DFT results

near-surface Cl migration away from the bulk at Al-terminated θ-CuAl2(001), 1.4 × 10¹⁴ Cl atoms/cm², migration from the most favorable site 2.15–5 Å deep to the most favorable one no deeper than 2.15 Å / r²SCAN+rVV10 on rescaled rev-vdW-DF2 geometries (remark: not checked against measurements; metastable, as a structure with a displaced host atom lies lower) / overall activation barrier Ea (not ZPE-corrected) 0.67 eV
aqueous reaction with reactants H2O2 and Al(OH)2(AsH2)(H2O) and products H2O and Al(OH)2(OAsH2)(H2O), solutes in molecular (undissociated) form, 1 M in pure water, implicit solvation only / LC-ωPBE-D3(BJ)/SMD//B3LYP-D4 (remark: checked against only a few measurements) / reaction free energy at 25 °C -386.6 kJ/mol